clean W(110), surface W atom (bonded to 10 W, and to F of the adsorbate; level with the adsorbate-free surface's top heavy atom; one of 4 alike) beside the adsorbed product of the step MoF6 → MoF5* + F*, adsorption density 0.88 nm⁻²; RPBE ΔSCF on r2SCAN+rVV10 geometries (remark: its lab check passed, but had no case like this; the product may have lower forms); W 4f7/2 XPS peak position on a Fermi-referenced binding-energy scale calibrated with one measured line 31.42 eV; binding energy offset of the tungsten 4f7/2 photoemission peak from the substrate's own peak 0.03 eV
W(001)/orthorhombic Hf0.5Zr0.5O2/W(001) stack with 6.0 extra O atoms per nm², W atom (bonded to 2 O at 2.04 to 2.07 Å and 6 W at 2.64 to 3.12 Å; in the electrode's outer plane that the polarization points towards) in a stack; PBEsol ΔSCF on r2SCAN geometries (remark: atoms' shifts narrowly missed their lab check; one small model of the interface; the stack has a lower, rebuilt form); Fermi-level-referenced W 4f7/2 binding energy (calibrated with one measured line) 31.39 eV; relative W 4f binding energy (mean line inside the electrode set to zero) 0.34 eV; W 4f BE shift due to initial-state effects, relative to the average BE inside the electrode 0.45 eV; final-state term of ΔEB(W 4f) relative to the mean EB in the electrode interior -0.11 eV